Calculated properties

Within derived from harmonic phonons (r²SCAN+U, with PBEsol+U's Born charges), rhombohedral iron trifluoride is found to have a harmonic volumetric heat capacity at 298 K (r2SCAN+U) of 2.67 MJ/(m³·K).